trigonal Cd₃Hg₃Se₅Te (P3m1), -1.5% (101̄0) biaxial strain, out-of-plane dimension fixed | LDA | energy relative to the unstrained cell: 4.985 meV/atom | mean in-plane stress, positive in tension: -1.916 GPa
hexagonal Rh (P6₃/mmc), +2% (0001) biaxial strain, out-of-plane dimension fixed | PET-OMat-S (machine-learned potential) | energy relative to the unstrained cell: 18.57 meV/atom | mean in-plane stress, positive in tension: 10.07 GPa
tetragonal Al₂BAs₃ (I4̄m2), -0.75% (001) biaxial strain | SCAN+rVV10 | energy relative to the unstrained cell: 1.172 meV/atom | mean in-plane stress, positive in tension: -1.214 GPa
zinc-blende GaAs (F4̄3m), [111] axis strained by +3.6%, remaining dimensions unchanged | r²SCAN | energy relative to the unstrained cell: 13.07 meV/atom | uniaxial stress, positive in tension: 5.048 GPa
trigonal Cd₃ZnS₃Te (P3m1), +1.5% (0001) biaxial strain | LDA | energy relative to the unstrained cell: 3.227 meV/atom | mean in-plane stress, positive in tension: 1.355 GPa
cubic Ba₂TlTaO₆ (Fm3̄m), uniaxial strain ε = -0.8% along [001] | r²SCAN | energy relative to the unstrained cell: 0.534 meV/atom | uniaxial stress, positive in tension: -1.442 GPa
rhombohedral InAlN₂ (R3̄m), -0.8% (112̄0) biaxial strain | PET-MAD-S 1.6+D3(BJ) (machine-learned potential) | energy relative to the unstrained cell: 2.123 meV/atom | mean in-plane stress, positive in tension: -4.183 GPa
rhombohedral MgCaO₂ (R3̄m), -2.4% (0001) biaxial strain, out-of-plane dimension fixed | r²SCAN | energy relative to the unstrained cell: 14.43 meV/atom | mean in-plane stress, positive in tension: -8.822 GPa